crystal  system  theory  remark  result
O vacancy with two H inside, in amorphous InGaZnO (cation ratio In:Ga:Zn = 2:1:3)  7 electron-trapping sites sampled, Fermi level at the CBM  HSE06  a learned potential made the glass; not checked against measurements  sites stable in the +2 charge state, as a share of all sites 100 %
V_O+2H complex in a-InGaO (In:Ga = 1:1)  7 electron-trapping sites sampled, Fermi level at the CBM  HSE06 (relaxed in HSE06)  a learned potential made the glass; not checked against measurements  sites stable in the +2 charge state, as a share of all sites 100 %
O vacancy with two H inside, in amorphous InGaZnO (cation ratio In:Ga:Zn = 2:1:1)  8 electron-trapping sites sampled, Fermi level at the CBM  HSE06 (relaxed in HSE06)  a learned potential made the glass; not checked against measurements  sites stable in the +2 charge state, as a share of all sites 100 %
an O vacancy holding two H in amorphous InGaZnO4 of low density (5.24 g/cm³)  8 sampled sites that can trap electrons, Fermi level at the conduction band minimum  HSE06  a learned potential made the glass; not checked against measurements  sites stable in the +2 charge state, as a share of all sites 88 %; sites stable in the +1 charge state, as a share of all sites 12 %
V_O in amorphous In-Zn-O (In:Zn = 2:1 at. ratio)  23 electron-trapping sites sampled, Fermi level at the CBM  HSE06  a learned potential made the glass; not checked against measurements  sites stable in the +2 charge state, as a share of all sites 96 %; sites stable in the 0 charge state, as a share of all sites 4 %
V_O in amorphous In-Ga-O (In:Ga = 3:1 at. ratio)  28 electron-trapping sites sampled, Fermi level at the CBM  HSE06  a learned potential made the glass; not checked against measurements  sites stable in the +2 charge state, as a share of all sites 86 %; sites stable in the 0 charge state, as a share of all sites 14 %
oxygen vacancy in 1:1:2 amorphous In-Ga-Zn oxide (In:Ga:Zn cation ratio)  32 electron-trapping sites sampled, Fermi level at the CBM  r2SCAN  a learned potential made the glass; not checked against measurements  sites stable in the +2 charge state, as a share of all sites 78 %; sites stable in the 0 charge state, as a share of all sites 22 %
oxygen vacancy in 5:1:3 amorphous In-Ga-Zn oxide (In:Ga:Zn cation ratio)  22 electron-trapping sites sampled, Fermi level at the CBM  HSE06  a learned potential made the glass; not checked against measurements  sites stable in the +2 charge state, as a share of all sites 95 %; sites stable in the 0 charge state, as a share of all sites 5 %
O vacancy with two H inside, in amorphous InGaZnO (cation ratio In:Ga:Zn = 5:1:6)  7 electron-trapping sites sampled, Fermi level at the CBM  HSE06 (relaxed in HSE06)  a learned potential made the glass; not checked against measurements  sites stable in the +2 charge state, as a share of all sites 100 %
oxygen vacancy in 2:1:2 amorphous In-Ga-Zn oxide (In:Ga:Zn cation ratio)  27 electron-trapping sites sampled, Fermi level at the CBM  HSE06  a learned potential made the glass; not checked against measurements  sites stable in the +2 charge state, as a share of all sites 78 %; sites stable in the 0 charge state, as a share of all sites 22 %
V_O+2H complex in a-GaZnO (Ga:Zn = 1:2)  7 electron-trapping sites sampled, Fermi level at the CBM  HSE06  a learned potential made the glass; not checked against measurements  sites stable in the +2 charge state, as a share of all sites 57 %; sites stable in the 0 charge state, as a share of all sites 43 %
V_O+2H complex in a-InZnO (In:Zn = 1:3)  7 electron-trapping sites sampled, Fermi level at the CBM  HSE06 (relaxed in HSE06)  a learned potential made the glass; not checked against measurements  sites stable in the +2 charge state, as a share of all sites 100 %
O vacancy with two H inside, in amorphous InGaZnO (cation ratio In:Ga:Zn = 1:1:4)  6 electron-trapping sites sampled, Fermi level at the CBM  HISS  a learned potential made the glass; not checked against measurements  sites stable in the +2 charge state, as a share of all sites 67 %; sites stable in the 0 charge state, as a share of all sites 33 %
an O vacancy in amorphous In-Ga oxide (In:Ga = 2:1)  30 sampled sites that can trap electrons, Fermi level at the conduction band minimum  DD-PBE0  a learned potential made the glass; not checked against measurements  sites stable in the +2 charge state, as a share of all sites 60 %; sites stable in the 0 charge state, as a share of all sites 40 %